DFT results

[MACE-MPA-0+D3(BJ) (machine-learned potential)] Sc2H2ClBr3 (P3m1), S-on-Br substitution (site 3 of 3), 1 in every 12 substituted: ΔE_sub = 1.0 eV
[DFT (PBEsol)] B2 CoGa (Pm-3m), Be-on-Ga substitution, 1 in every 16 substituted: ΔE_sub = 0.0 eV